First-principles data

CoFe [Cmmm, #65], +1.5% uniaxial strain along [001] by DFT (PBEsol) -> magnetic moment per atom 2.17 μB per atom [experiment: unstrained CoFe (CuZn type, Pm-3m): saturation moment per atom = 2.35 μB (0 K, ordered state)]
KInSn2O6 [P4/mmm, #123] by MACE-MPA-0 (machine-learned potential) -> lowest zone-center optical phonon frequency (negative if imaginary) -146.8 cm⁻¹
Ru3SnC [Pm-3m] by r2SCAN meta-GGA -> average volume per atom 13.5 Å³ per atom
Ba2ScNbO6 [Pmm2, #25] by DFT (PBEsol) -> average volume per atom 14.0 Å³ per atom
ordered GeS0.125Se0.875 [Pm, #6], -2.4% biaxial strain in the (001) plane by rev-vdW-DF2 -> energy relative to the unstrained structure 9.093 meV per atom, ⟨σ∥⟩ (tension positive) -2.682 GPa
ordered GaSe0.25S0.75 [P3m1, #156], -0.75% biaxial strain in the (0001) plane by PBE+D3(BJ) -> hole effective mass (harmonic mean over directions) 0.365 mₑ, energy relative to the unstrained structure 1.243 meV per atom, ⟨σ∥⟩ (tension positive) -1.009 GPa
InGa2Al3P6 [P31m, #157] by HSE06@PBE -> theoretical band-gap energy 2.27 eV
GeF2 [Fm-3m] by DFT (PBEsol) -> theoretical band-gap energy 3.69 eV
rocksalt CeTe, -0.75% biaxial strain in the (001) plane by DFT (PBE) -> magnetic moment per atom 0.47 μB per atom
ordered Sn0.125Ge0.875Se [Cm, #8], +2% uniaxial strain along [100], other dimensions held by rev-vdW-DF2 -> average nearest-neighbour interatomic distance 2.604 Å, smallest first-neighbour distance of tin 2.797 Å, distance from tin to the furthest atom in its first coordination sphere 2.812 Å
B1 YN by DFT (PBEsol) -> Voigt–Reuss–Hill shear modulus 129.0 GPa, Young's modulus E in the Hill approximation 309.3 GPa, C11 348.6 GPa, C12 82.55 GPa, C44 126.4 GPa
LaPt5 [P6/mmm, #191], -0.8% uniaxial strain along [1-100] by r2SCAN meta-GGA -> energy relative to the unstrained structure 0.709 meV per atom, uniaxial stress (+ tensile, − compressive) -1.593 GPa